Simulation summary

compound & space group & functional & result \\
\hline
ordered Zr$_{0.5}$Ti$_{0.5}$Ge$_{0.5}$Si$_{1.5}$ & C2, No. 5 & PET-MAD-S 1.6 (machine-learned potential) & bulk modulus B 116 GPa \\
SnPbGe$_{6}$Te$_{8}$ & Cm, No. 8 & r²SCAN & density ρ 6.253 g/cc; mean nearest-neighbour distance 2.841 angstrom; unit-cell parameter a 28.23 angstrom; unit-cell edge length b 4.266 angstrom; c-axis lattice parameter 7.871 angstrom; β (conventional cell) 92.95 degrees \\